Calculated properties

Within r2SCAN, cubic SrTiO3 (Pm-3m) containing 6.2×10²⁰ cm⁻³ substitutional Ce on Ti sites (3.7% site fraction) (periodic neutral impurities, r2SCAN lattice of the undoped host) (remark: not checked against measurements; forms that distort the whole host were lower) is found to have an average relative lattice constant change expected on relaxing the supercell of 0.497 %, a linear lattice strain per unit dopant concentration of 7.99 Å^3 and a theoretical ΔEg from dopant-induced strain only of -0.033 eV.

oxygen vacancy in amorphous In–Si–Zn–O (In:Si:Zn = 3:1:2) was studied in HISS (remark: a learned potential made the glass; not checked against measurements), where its σ of the lowest one-hop vacancy barrier over sites, charge +2 equals 0.41 eV.

the reaction Rh(PF3)* → Rh* + PF3* on Si-terminated MnP-type RhSi(011) (axes b < a < c) precovered with 15.2 Si per nm² (supercell area of 1.58 nm²) was studied in harmonic transition-state theory on r2SCAN+rVV10//rev-vdW-DF2 (remark: the same calculation in rev-vdW-DF2 missed its lab check on clean surfaces' barriers; the surface itself rearranges; only an estimate, as no saddle converged), where its log10 of the forward rate coefficient in s⁻¹ at 200 °C equals -5.3, its log10 of the forward rate coefficient in s⁻¹ at 300 °C equals -2.1, its log10 of the forward rate coefficient in s⁻¹ at 400 °C equals 0.2 and its log₁₀(k_−1/s⁻¹), reverse step, per site with θ = 1 for each reacting adsorbate, T = 300 °C equals 10.8.

Within r2SCAN, the Mn-O pair (Mn on Al's site and interstitial O) in RuAl [Pm-3m] (CsCl type structure, 108-site supercell) (remark: not checked against measurements; the lone Mn would take another site where the host is poor in Ru) is found to have a maximum binding energy among the configurations examined (attraction positive) of 0.016 eV.

an isolated neutral Tc–Cd atom pair (lowest-lying state found, central collision (b = 0), energy in the centre-of-mass frame) was studied in scalar-relativistic CCSD(T) (remark: not checked against measurements), where its classical turning point at 1 eV equals 2.305 Å, its classical turning point at 3 eV equals 2.078 Å, its classical turning point at 10 eV equals 1.781 Å, its classical turning point at 30 eV equals 1.500 Å, its classical turning point at 100 eV equals 1.187 Å and its classical turning point at 300 eV equals 0.932 Å.

An In atom (bonded to 4 O and 1 H; to 5 O without the defect; 1.93 Å from the defect) at an O vacancy holding one H (charge +1; as H on metal; the missing O was bonded to 1 In and 2 Zn; nearest metals Zn at 1.9 Å, In at 1.9 Å, Zn at 2.4 Å, In at 3.4 Å and In at 3.5 Å) in In-Zn-O in the amorphous phase (In:Zn at. ratio 2:1) was studied in r2SCAN (remark: such values missed their lab check, which had only other elements; a learned potential made the glass), where its ¹¹⁵In C_Q equals -277 MHz and its asymmetry parameter η of the electric field gradient tensor equals 0.47.

polar o-Hf0.25Zr0.75O2 with 6.25% of the cations replaced by Al and 1.56% of the O sites left vacant as compensation (stress-free, one Zr23Hf7Al2O63 SQS, homogeneous ferroelectric reversal, oxygen shifting across the cation planes via the Pbcm phase) was studied in r2SCAN+rVV10 (remark: not checked against measurements), where its energy barrier for polarization reversal equals 133.0 meV per formula unit, its total energy change on polarization reversal with the dopant configuration frozen equals 13.8 meV per formula unit and its ½ΔP on switching, c-axis component equals 73.7 μC cm⁻².

Within HSE06 on r2SCAN geometries, an O atom (bonded to 1 In, 1 Ga and 1 Zn; to 1 In, 1 Ga and 2 Zn without the defect; 3.99 Å from the defect) at an O vacancy (charge +2; the missing O was bonded to 2 Ga and 1 Zn; nearest metals Zn at 2.0 Å, Ga at 2.3 Å, Ga at 2.6 Å, In at 3.0 Å and Ga at 3.7 Å) in amorphous indium gallium zinc oxide with an atomic ratio of In:Ga:Zn = 1:4:1 (remark: such values missed their lab check; a learned potential made the glass; includes a lasting rearrangement of the glass) is found to have a C_Q (e²qQ/h) of ¹⁷O of 5.39 MHz.